At the PBEsol+DMFT at 600 K with a fixed double counting level, Co$_{4}$Ni (R$\bar{3}$m) (double counting: fixed, kelvin: 600) shows a magnetic-ion share of the DMFT DOS at the gap edge where that share is smaller (0 if gapless or if a wide band sets the gap) of 0.0 % and a DMFT average long-lived local moment per Co atom of 1.2 Bohr magnetons.

According to r²SCAN+rVV10, Tl2Cu3O4 (Cmmm) has a formation energy from the elements of -0.68 eV atom⁻¹.

According to DFT-PBE, cuprous sulfate (Fddd) has a density ρ of 3.65 g/cm³, a formation energy with respect to competing phases of 28 meV/atom and a cohesive energy (E$_{coh}$) of 4.08 eV atom⁻¹. In the lab, it shows a density of 3.605 g/cm³.

At the DFT-r2SCAN level, TcH$_{2}$ (Fm$\bar{3}$m) shows a magnetic moment per atom of 0.00 Bohr magnetons per atom.

At the DFT-r2SCAN level, TaNiB2 (Pnma) shows a density ρ of 11.46 g/cm³, a formation energy with respect to competing phases of -49 meV/atom, a cohesive energy (E$_{coh}$) of 6.92 eV atom⁻¹ and a density of states at the Fermi energy of 0.21 per eV per atom. Experimentally, TaNiB2 (phase not stated) has a density of 10.1 g/cm³.

At the r²SCAN+rVV10 level, K$_{2}$P$_{3}$ (Fmmm) shows an average volume per atom of 27.9 A^3/atom.

According to DFT-r2SCAN, Ce$_{2}$ZrO$_{6}$ (P$\bar{3}$m1) has a magnetic moment per atom of 0.00 Bohr magnetons per atom.

At the DFT-r2SCAN level, a (114) slab of ZrPd$_{2}$Si$_{2}$ (I4/mmm) shows a surface energy per unit area of 1.67 J/m².

At the DFT-r2SCAN level, MnFe$_{3}$Si$_{2}$ (P$\bar{3}$m1) shows a maximum on-site magnetic moment of 2.75 Bohr magnetons, a magnetic polarization J of 0.56 T, an abs((N_↑ − N_↓)/(N_↑ + N_↓)) at E$_{F}$ of 74 % and a lowest energy among non-FM spin configurations, referenced to FM of 4 meV per magnetic atom.

At the DFT-r2SCAN level, ScAlSi (Cmmm) shows a formation energy from the elements of -0.45 eV atom⁻¹.

According to DFT-HSE06, ZnAl2Te4 (Pc) has a calculated smallest valence-to-conduction band separation at the same k-point of 2.52 eV.

According to DFT-PBE, Ce$_{3}$MnBi$_{5}$ (P6$_{3}$/mcm) has a formation energy from the elements of -0.53 eV atom⁻¹.

According to r²SCAN+rVV10, cesium hexafluorovanadate(V) (Cmc2$_{1}$) has a formation energy from the elements of -3.12 eV atom⁻¹.

At the vdW-DF-cx level, matlockite-type bismuthyl iodide shows a magnetic moment per atom of 0.00 Bohr magnetons per atom.

According to DFT-PBE, SrCa$_{2}$CrO$_{5}$ (I4/mcm) has a formation energy from the elements of -2.59 eV atom⁻¹.

According to r²SCANh, La2LuO4Cl (P4/mmm) has a formation energy from the elements of -3.53 eV atom⁻¹.

At the DFT-PBE level, LiAlS2 (Pna21) shows a density ρ of 2.01 g/cm³, a formation energy with respect to competing phases of -119 meV/atom and a cohesive energy (E$_{coh}$) of 4.09 eV atom⁻¹.

According to r²SCAN+D4, P$_{2}$S$_{19}$ (R3) has a density ρ of 1.76 g/cm³.

At the DFT-r2SCAN level, K$_{2}$Cr$_{3}$As$_{3}$ (Pm) shows an average volume per atom of 24.1 A^3/atom.

At the DFT-r2SCAN level, NaCu$_{4}$S$_{4}$ (P2/c) shows a magnetic moment per atom of 0.00 Bohr magnetons per atom.

At the r²SCAN+U level, NaCuMn$_{2}$F$_{8}$ (P$\bar{1}$) shows a formation energy from the elements of -2.66 eV atom⁻¹.

At the DFT-r2SCAN level, MgAuGa (F$\bar{4}$3m) shows a formation energy from the elements of -0.43 eV atom⁻¹.

According to DFT-r2SCAN, CrMnCoSi (F$\bar{4}$3m) has a density ρ of 6.88 g/cm³, a formation energy with respect to competing phases of 13 meV/atom, a cohesive energy (E$_{coh}$) of 4.37 eV atom⁻¹ and a density of states at the Fermi energy of 0.31 per eV per atom.

According to DFT-r2SCAN, Ba$_{2}$GaSi$_{3}$ (Pmm2) has a magnetic moment per atom of 0.00 Bohr magnetons per atom.

According to DFT-r2SCAN, ScNi$_{3}$B$_{2}$ (P6$_{2}$22) has an average volume per atom of 10.1 A^3/atom.

According to DFT-r2SCAN, LaAg3F12 (Im-3) has a density ρ of 5.56 g/cm³ and a formation energy with respect to competing phases of -10 meV/atom.

According to r²SCAN+rVV10, BaCuInP$_{2}$ (I$\bar{4}$m2) has a formation energy from the elements of -0.66 eV atom⁻¹.

At the DFT-PBE level, ZrTaRu$_{2}$Sb$_{2}$ (I$\bar{4}$2d) shows a magnetic moment per atom of 0.00 Bohr magnetons per atom.

At the vdW-DF3-opt2 level, Ge2SbTe2 (P1) shows a formation energy from the elements of -0.05 eV atom⁻¹.

At the DFT-PBEsol level, Tl$_{2}$PbO$_{2}$ (R$\bar{3}$m) shows a magnetic moment per atom of 0.00 Bohr magnetons per atom.

At the DFT-PBE level, KSnF$_{5}$ (Cmcm) shows an average volume per atom of 19.1 A^3/atom.

According to DFT-r2SCAN, LiZn2AlS4 (Pmn21) has a formation energy from the elements of -1.22 eV atom⁻¹.